First-principles data

Compound & Space group & Theory & Mean distance from the Se site to its 2 nearest neighbours [Å] \\
\hline
C4O2Se4 & P21/c & HSE06+D3 & 1.901 \\
C5H8NO3PSe & P2_1/c & HSE06+D3 & 2.179 \\
C18H16Se2 & P2_1/c & r2SCAN+D3(BJ) & 1.884 \\